Simulation summary

HSE06 gives chromium-doped ZrO₂, monoclinic P21/c polymorph, 6.25% cation-site substitution, 1.56% of O sites vacant as compensation (stress-free, one quasi-random Zr30Cr2O63 cell) a mean static permittivity (at fixed strain) of 18.9, a lowest principal static permittivity (at fixed strain) of 16.2, a middle principal static permittivity (at fixed strain) of 19.4 and a highest principal static permittivity (at fixed strain) of 21.1.
rev-vdW-DF2 predicts that Ru_3 cluster on the clean AlN(101̄0) surface (unreacted with the surface) (remark: the same calculation in r2SCAN+rVV10 missed its lab check; the flat form isn't level) has an energy of the heaped or upright form less the flat-lying form of 0.61 eV.
r2SCAN on r2SCAN+rVV10 geometries gives a C atom (in C4H10NSi; bonded to 2 H, N and C; one of 2 alike) of reacted SiH3(NEt2) (split into C4H10NSi (on Ir) and 3 × H (on Ir)) on clean Ir(111) surface (coverage 0.98 per nm²) (remark: other products may be lower) a Bader charge of C (ground state) of 0.35 e and a range of the initial-state C 1s shifts over the like atoms (highest less lowest) of 0.10 eV.
RPBE at r2SCAN's lattice gives a vacancy of Si next to interstitial H in zinc-blende SiGe (F-43m) (an ordered alloy, charge -1, C3v symmetry, local vibrational mode: the highest of 2, mainly a stretch of Ge-H) (remark: the ground state's spin is unsure; another spin is lower in r2SCAN) a harmonic wavenumber (64-site cell, one k-point) of 1911 cm-1.
r2SCAN+rVV10 gives reconstructed bare β-Ga₂O₃(010) after substitution of Cl for O (5.1 O sites per nm², 2 Cl per site) (1.37 nm² cell) (remark: a rebuilt layer, which a real surface needn't reach; from a provisional projection) a mean Cl-Ga ICOHP (added Cl bonded to 1 Ga) of -7.08 eV and a mean Cl-Ga bond order ICOBI (added Cl bonded to 1 Ga) of 0.90.
optB88-vdW//r2SCAN+rVV10 predicts that the reaction AlMe2(OiPr) → AlMe(OiPr)* + Me* (AlMe2(OiPr) = isopropoxodimethylaluminium) at a full inhibitor layer of bis(dimethylamino)dimethylsilane (bound by SiMe2(NMe2)2 → SiC4H12N* + C2H6N*; 1.3 per nm²) on clean W(110) surface (1.48 nm² cell) (remark: not checked against measurements; other bonds change too; the inhibitors move aside, over an unknown barrier) has a reaction energy (from the separated reactants to the adsorbed products) of -0.76 eV.
r2SCAN+rVV10 predicts that the band of the Ga-O stretch of OH bonded to Ga (the higher in wavenumber of 2 such; one mode per cell) on amorphous InGaZnO₄ surface with 6.9 OH groups per nm² (1.2 nm² cell) (remark: not checked against measurements; one small patch, and a learned potential made the glass) has an infrared intensity (per cell, field normal to the surface) of 23 km/mol.
PBE0-D3(BJ)//ωB97X-D3(BJ) gives the gas-phase dissociative ionization e⁻ + CH2FCF2 → CF2 + CH2F⁺ + 2 e⁻ (parent molecule: 1,1,2-trifluoroethyl radical) (remark: not checked against measurements) a thermochemical threshold energy at 0 K of 11.78 eV.
RPBE//rev-vdW-DF2 gives SiCl₂I₂* dissociation to SiClI₂* + Cl* over the Ru/Si-terminated CsCl-type RuSi(110) slab (remark: the path may rise further; it probably has a faster way to split; only an estimate, as no saddle converged; further bonds break past the saddle; the reactant is unbound in this method, so this means little) an activation barrier from the adsorbed reactant of 0.14 eV.
r2SCAN+rVV10 gives the reaction O-H* + In(NMe2)3 → O-In(NMe2)2* + HNMe2 (first ligand exchange) on hydroxylated bixbyite In2O3(111), with 3.4 bridging OH per nm² (1.78 nm² cell) (remark: not checked against measurements; the path is probably at a poor site) a reaction energy (from the separated reactants to the separated products) of -2.20 eV, a reaction energy (from the separated reactants to the adsorbed products, before desorption) of -2.97 eV and a desorption energy of the gaseous product of 0.77 eV.
HSE06 (partly with r2SCAN force constants) + T-matrix and Boltzmann transport predicts that interstitial Cu in diamond cubic Si (Fd-3m) (charge +1, no free-carrier scattering, 1e20 defects/cm³) (remark: the same calculation in r2SCAN missed its lab check on dopants that give free carriers) has a lattice thermal conductivity at 200 K of 122 W/(m K), a lattice thermal conductivity at 400 K of 68.0 W/(m K) and a lattice thermal conductivity at 600 K of 47.9 W/(m K).
ωB97M-V//ωB97X-D3(BJ) predicts that the gas-phase ion-pair formation e⁻ + GaMe2(nBu) → GaMe(nBu)⁺ + CH3⁻ + e⁻ (remark: not checked against measurements) has a thermochemical threshold energy at 0 K of 8.72 eV.